compound, theory, remark, common logarithm of an upper bound on the high-pressure-limit rate constant in s⁻¹ at 200 °C, common logarithm of an upper bound on the high-pressure-limit rate constant in s⁻¹ at 300 °C, common logarithm of an upper bound on the high-pressure-limit rate constant in s⁻¹ at 400 °C
gas-phase reaction [LaH3]2 → 2 LaH3, a collision-limit estimate on r²SCAN-D4//PBE0-D3(BJ), not checked against measurements, -15.2, -9.3, -5.1